crystal	space group	case	functional	remark	ΔE_sub [eV]
wurtz-stannite Cu2ZnSiS4	-	Sb-on-Si substitution, site fraction 1/4	DFT (PBEsol)	-	2.51
TiSi2	P3_212	Ir-on-Ti substitution, site fraction 1/9	PET-OMAD-S (machine-learned potential)	-	0.53
Ca4Al6O13	I-43m	Ti-on-Al substitution, site fraction 1/12	HSE06 hybrid DFT	doubtful: it includes the strain energy of another functional's geometry	1.20
NbIrNiZn	I-4m2	Co-on-Ni substitution, site fraction 1/8	MACE-MPA-0 (machine-learned potential)	-	0.17
In2GaP3	P2_1	Cd-on-In substitution (site 2 of 2), site fraction 1/8	PET-MAD-S 1.6 (machine-learned potential)	-	0.85
Ru2Al3	I4/mmm	Ag-on-Al substitution (next to 6 Al and 8 Ru), site fraction 1/15	HSE06 hybrid DFT	doubtful: it includes the strain energy of another functional's geometry	3.53
Ge3P4	P-43m	Si-on-Ge substitution, site fraction 1/24	r2SCAN meta-GGA	-	-0.37
In7GaP6As2	P3m1	Sn substituting for In (site 7 of 7), 1 in 21	optB88-vdW	doubtful: it includes the strain energy of another functional's geometry	0.71